First-principles data

interstitial-type H defect near the interface of a monoclinic HfO2(001) layer on non-crystalline SiO2, 3.2 Å into the amorphous SiO2 from interface 2, bonded to 1 O at charge +1, bonded to 1 Si at charge -1; HISS (remark: one site in one model; a metastable level in HSE06; its depth differs with its charge; the same calculation in HSE06 missed its lab check); transition level above valence band of monoclinic HfO2 (0/-1) 4.16 eV